When the reaction MoO2Cl2 → MoO2Cl* + Cl* at a full inhibitor layer of ethanethiol (bound by EtSH → C2H5S* + ½ H2; 5.0 per nm²) on bare TiN(100) (1.78 nm² cell) is calculated with rev-vdW-DF2//r2SCAN+rVV10 (remark: not checked against measurements; other bonds change too), the ΔEr for forming the adsorbed products from the non-interacting reactants is -1.47 eV. We ran r2SCAN ΔSCF on HSE06 geometries on a Ge atom (bonded to 3 Si at 2.42 to 2.69 Å and 1 Ge at 2.48 Å; 2.0 Å from the defect's centre; 6.2 Å into the Si0.75Ge0.25 from the interface) at a Si vacancy (charge -1; spin moment 1 μB; 4.5 Å into the Si0.75Ge0.25 from the interface) in a stack of SiO2 on Si0.75Ge0.25(110) strained to Si (remark: atoms' shifts narrowly missed their lab check; one small model of the interface; the mean of any spin-split line) and found that its Ge 2p XPS chemical shift relative to the average binding energy inside defect-free Si0.75Ge0.25 is -0.28 eV. When an As(Ga) center in β-gallium sesquioxide (C2/m) (octahedral Ga site, charge +2) is calculated with HSE06, the interatomic separation r(As-O) for the 2 O atoms closest to As is 1.82 angstrom, the stretching force constant between arsenic and each of its 2 nearest oxygen atoms is 9.6 eV/Å², the interatomic distance r(As–O) to the 3rd closest O atom is 1.84 angstrom, the k_stretch(As–O) for the 3rd nearest O is 8.1 eV/Å², the separation between arsenic and its 4th closest neighboring oxygen atom is 1.86 angstrom and the bond-stretching force constant k between As and its 4th closest O atom is 6.8 eV/Å². When a Cl atom (bonded to Si of the surface) of reacted Cl2 (split into Cl (on Ge) and Cl (on Si)) on dimerized (100) surface of Si0.5Ge0.5 with (2×1) periodicity and one hydrogen atom adsorbed on each dimer atom (coverage 0.82 per nm²) is calculated with r2SCAN ΔSCF on r2SCAN+rVV10 geometries (remark: one random arrangement of the alloy; other products may be lower), the chlorine 2p3/2 ionisation energy referred to the adsorbate-free surface's vacuum level after calibration against a single measured line is 203.83 eV. We ran r2SCAN+rVV10 on 8-layer MoS2 with AbA BcB CaC AbA BcB CaC AbA BcB stacking (sites lettered from the bottom, anions in capitals) (remark: not checked against measurements) and found that its layer-layer binding energy per vdW interface is 22.23 meV Å⁻². We ran transition-state theory on rev-vdW-DF2//r2SCAN+rVV10 (no better than guessing on published processes) on the initial uptake of RuO4 after the inhibitor 3-hexyne (100 Pa; a full layer wherever it stays) on bare Cu(111) vs. methylated amorphous SiO2 standing in for SiOCH, σ(Si-CH3) = 2.8 nm⁻², σ(OH) = 1.4 nm⁻² (precursor at 10 Pa) (remark: this method missed its lab check on sticking probabilities; first steps on ideal surfaces, not a film's selectivity; one patch of a glass that a learned potential made; the slab may have a lower form; this approach missed its lab check on selectivity; uptake on Cu(111) may be too high; uptake on SiOCH may be too low) and found that its log10 of the ratio of the uptake rate on Cu(111) to that on SiOCH at 150 °C is 13.8, its log10 of the ratio of the uptake rate on Cu(111) to that on SiOCH at 250 °C is 11.9 and its log10 of the ratio of the uptake rate on Cu(111) to that on SiOCH at 350 °C is 10.6. When HfCl4 adsorbed on a full inhibitor layer of ethanol (bound by EtOH + OH* → C2H5O* + H2O; 5.9 per nm²) on a-HfO2 with a surface OH coverage of 6.7 per nm² (1.19 nm² cell) is calculated with transition-state theory on rev-vdW-DF2//r2SCAN+rVV10 (remark: not checked against measurements; one patch of a glass that a learned potential made; with estimated vibrations), the Arrhenius desorption activation energy of the intact molecule at 250 °C is 0.37 eV, the 150 °C rate constant for desorption as the intact molecule, as log10(k/s⁻¹) is 12.1 and the 250 °C rate constant for desorption as the intact molecule, as log10(k/s⁻¹) is 12.9. When a Nb(Mg) center in MgO (magnesium monoxide) (neutral, 3 unpaired electrons, 1e20 defects/cm³) is calculated with r2SCAN + T-matrix and Boltzmann transport (remark: this method missed its lab check; leaves out scattering by the defect's spin or reorientation), the average rate of phonon scattering by defects at 2 THz from bond-stiffness changes alone is 0.30 ns⁻¹, the average rate of phonon scattering by defects at 3 THz from bond-stiffness changes alone is 1.4 ns⁻¹, the average rate of phonon scattering by defects at 4 THz from bond-stiffness changes alone is 4.2 ns⁻¹, the average rate of phonon scattering by defects at 6 THz from bond-stiffness changes alone is 17 ns⁻¹, the average rate of phonon scattering by defects at 8 THz from bond-stiffness changes alone is 42 ns⁻¹ and the average rate of phonon scattering by defects at 12 THz from bond-stiffness changes alone is 130 ns⁻¹. When Ti6O (P-31m) (r2SCAN structure) is calculated with LAK, the a-axis ρ₀λ figure of merit in the constant-mean-free-path approximation is 24.9 ×10⁻¹⁶ Ω m², the product of bulk resistivity and electron mean free path for current along c, with constant mean free path is 12.4 ×10⁻¹⁶ Ω m² and the ρ·λ (constant-MFP model, with ρ taken as 3/Tr σ) is 18.6 ×10⁻¹⁶ Ω m². We ran transition-state theory on rev-vdW-DF2//r2SCAN+rVV10 on the reaction O-H* + MoO2Cl2 → O-MoO2Cl* + HCl at a full inhibitor layer of tris(dimethylamino)(methyl)silane (bound by SiMe(NMe2)3 + H* → SiC5H15N2* + C2H7N; 1.8 per nm²), less one molecule per cell, on a-Al2O3 with a surface OH coverage of 7.2 per nm² (1.11 nm² cell, gas at 10 Pa) (remark: not checked against measurements; one patch of a glass that a learned potential made; other bonds change too; the slab has a lower form; with estimated vibrations) and found that its log10 of net reaction events per site per second at 250 °C, disregarding competing reactions is 4.2, its log10 of net reaction events per site per second at 400 °C, disregarding competing reactions is 4.1 and its log10 of net reaction events per site per second at 550 °C, disregarding competing reactions is 3.9. When the gas-phase reaction LaCp2(CF3) → LaCp2 + CF3 is calculated with ωB97M-V//PBE0-D3(BJ) (remark: not checked against measurements), the reaction enthalpy for bond cleavage at 298 K is 358.0 kJ/mol, the Gibbs energy change on reaction at 298 K and 1 bar is 312 kJ/mol, the Gibbs energy change on reaction at 500 K and 1 bar is 279 kJ/mol and the Gibbs energy change on reaction at 700 K and 1 bar is 246 kJ/mol. When a Be(W) center in 2H-tungsten(IV) selenide (P6_3/mmc) is calculated with r2SCAN+rVV10 (remark: this charge state isn't settled), the net atomic charge of Be from Bader analysis, defect charge state -3 is 1.60 e. We ran PBEsol on zinc blende AlN with Zn on 16.7% of the cation sites and Zr on 16.7% of the cation sites (stress-free, one quasi-random Al32Zn8Zr8N48 cell) (remark: not checked against measurements) and found that its energy above the wurtzite phase is 33.5 meV per formula unit. We ran ωB97M-V//ωB97X-D3(BJ) on the gas-phase ion-pair dissociation e⁻ + WOBr → WO⁺ + Br⁻ + e⁻ (remark: not checked against measurements) and found that its thermochemical threshold at 0 K is 8.55 eV. We ran HSE06 on O(N)–V(N) in GaN (gallium mononitride) (in the lowest form on its migration path) (remark: the pair may not be bound; a rival form or path lies close; not checked against measurements) and found that its lowest diagonal component of the elastic dipole tensor in its principal axes, for charge state +2 and a Fermi level at the valence band edge (positive if it swells the crystal) is -2.8 eV, its elastic dipole P_mid (intermediate eigenvalue, positive for outward expansion of the crystal), charge +2, EF = VBM is 1.4 eV and its most positive principal value of the elastic dipole tensor for charge state +2, Fermi level pinned at the VBM (positive for an expansive defect) is 2.2 eV. We ran B2GP-PLYP-D3(BJ)//ωB97X-D3(BJ) on the BCl(OH2)⁻ + Cl dissociation channel of electron attachment to an isolated BCl2(OH2) molecule (remark: not checked against measurements) and found that its thermochemical threshold at 0 K is 3.31 eV.